DD-PBE0 on HSE06 geometries gives C on Al's site next to Mg on Al's site in alpha-Al2O3 (R-3c) (charge +1, spin 1/2, about C1 symmetry, nucleus: Al with 6 O at 1.86 to 1.96 Å, 1.91 Å from the atom with the most spin) (remark: the isotropic part lacks core polarization) a ²⁷Al Fermi contact coupling A$_{iso}$ of -16.4 MHz and a ²⁷Al dipolar hyperfine coupling b (A$_{∥}$ = a$_{iso}$ + 2b) of 1.14 MHz.
r2SCAN on HSE06 geometries predicts that a Li–S defect pair ($\mathrm{Li_{Al}}$–$\mathrm{S_{N}}$) in wurtzite aluminum nitride (P6$_{3}$mc) (charge 0, spin 1/2, about Cs symmetry, nucleus: Al with 4 N at 1.89 to 1.90 Å, 2.82 Å from the atom with the most spin) (remark: the isotropic part lacks core polarization) has a ²⁷Al Fermi contact coupling A$_{iso}$ of 6.66 MHz and a ²⁷Al dipolar hyperfine coupling b (A$_{∥}$ = a$_{iso}$ + 2b) of 0.38 MHz.
PBEsol on HSE06 geometries predicts that an Al–Ga defect pair ($\mathrm{Al_{Zr}}$–$\mathrm{Ga_{Zr}}$) in m-zirconia (charge -1, spin 1/2, about C1 symmetry, nucleus: Al with 6 O at 1.88 to 2.04 Å, part of the defect, 1.94 Å from the atom with the most spin) (remark: this charge is never the stable one; the isotropic part lacks core polarization) has a ²⁷Al Fermi contact coupling A$_{iso}$ of -21.2 MHz and a ²⁷Al dipolar hyperfine coupling b (A$_{∥}$ = a$_{iso}$ + 2b) of 0.83 MHz.
DD-PBE0 on HSE06 geometries predicts that an Al–W defect pair ($\mathrm{Al_{Hf}}$–$\mathrm{W_{Hf}}$) in monoclinic hafnium oxide (P2$_{1}$/c) (charge -2, spin 3/2, about C1 symmetry, nucleus: Al with 6 O at 1.86 to 2.18 Å, part of the defect, 3.79 Å from the atom with the most spin) (remark: the isotropic part lacks core polarization) has a ²⁷Al Fermi contact coupling A$_{iso}$ of 6.22 MHz and a ²⁷Al dipolar hyperfine coupling b (A$_{∥}$ = a$_{iso}$ + 2b) of 0.49 MHz.